MACE-MPA-0 (machine-learned potential) run on Ta-Nb-Co-Cu compound Ta2NbCo2Cu (No. 139) finished: transverse acoustic velocity v_T in polycrystalline form = 2.036 km/s, Debye temperature derived from elastic moduli = 280.4 K
MACE-MPA-0 (machine-learned potential) run on CuSc6TeSe (No. 174) finished: transverse acoustic velocity v_T in polycrystalline form = 2.727 km/s, Debye temperature derived from elastic moduli = 328.1 K